With ωB97M-V//ωB97X-D3(BJ), we obtain for the gas-phase dissociative electron attachment e⁻ + Hf(EtCp)(NMe2) → Hf(NMe2) + EtCp⁻ (remark: not checked against measurements; spin-contaminated) a 0 K thermochemical threshold energy of 2.49 eV.
Calculations on the gas-phase dissociative ionization e⁻ + SnMe2Et → SnMeEt + CH3⁺ + 2 e⁻ with CCSD(T)//ωB97X-D3(BJ) (remark: not checked against measurements) yield a 0 K thermochemical threshold energy of 11.46 eV.
Calculations on the gas-phase dissociative electron attachment e⁻ + GeCl2(NCMe) → GeCl(NCMe) + Cl⁻ (NCMe: acetonitrile) with CCSD(T)//ωB97X-D3(BJ) (remark: not checked against measurements) yield a 0 K thermochemical threshold energy of 0.49 eV.
With r2SCAN-D4//ωB97X-D3(BJ), we obtain for the gas-phase dissociative ionization e⁻ + Mo(O)EtCl → MoOCl + C2H5⁺ + 2 e⁻ (remark: not checked against measurements; a ground state's spin is unsure) a 0 K thermochemical threshold energy of 10.69 eV.
Calculations on the gas-phase ion-pair formation e⁻ + GeMe2(iPr) → GeMe2⁻ + iPr⁺ + e⁻ with PBE0-D3(BJ)//ωB97X-D3(BJ) (remark: not checked against measurements) yield a 0 K thermochemical threshold energy of 8.57 eV.
With r2SCAN-D4//ωB97X-D3(BJ), we obtain for the gas-phase ion-pair dissociation e⁻ + SeCl(SH) → Se(SH)⁺ + Cl⁻ + e⁻ (remark: not checked against measurements; a ground state's spin is unsure) a 0 K thermochemical threshold energy of 7.87 eV.
With B2GP-PLYP-D3(BJ)//ωB97X-D3(BJ), we obtain for the gas-phase ion-pair formation e⁻ + Al(iPr)Cl → Al(iPr)⁺ + Cl⁻ + e⁻ (remark: not checked against measurements) a 0 K thermochemical threshold energy of 7.31 eV.
With ωB97M-V//ωB97X-D3(BJ), we obtain for the gas-phase ionizing electron–Si(O)HBr collision yielding Br + Si(O)H⁺ + 2e with the ion in a rearranged structure (remark: not checked against measurements) a 0 K thermochemical threshold energy of 9.70 eV.
With r2SCAN-D4//ωB97X-D3(BJ), we obtain for the gas-phase dissociative electron attachment e⁻ + Ge(NHMe)(NEtMe) → Ge(NHMe) + NEtMe⁻ (remark: not checked against measurements) a 0 K thermochemical threshold energy of 2.32 eV.
Calculations on dissociative ionization of gaseous SnH<sub>2</sub>Br<sub>2</sub> into SnH<sub>2</sub>Br + Br⁺ + 2 e⁻ by electron impact with r2SCAN-D4//ωB97X-D3(BJ) (remark: not checked against measurements) yield a 0 K thermochemical threshold energy of 15.10 eV.
Calculations on the gas-phase dissociative electron attachment e⁻ + 1,3-C4H6 → C2H3⁻ + C2H3 (parent molecule: 1,3-butadiene) with ωB97M-V//ωB97X-D3(BJ) (remark: not checked against measurements) yield a 0 K thermochemical threshold energy of 4.23 eV.
Calculations on the gas-phase dissociative ionization e⁻ + SiH(OEt) → SiH⁺ + OEt + 2 e⁻ with B2GP-PLYP-D3(BJ)//ωB97X-D3(BJ) (remark: not checked against measurements; a structure keeps a stray imaginary mode) yield a 0 K thermochemical threshold energy of 12.51 eV.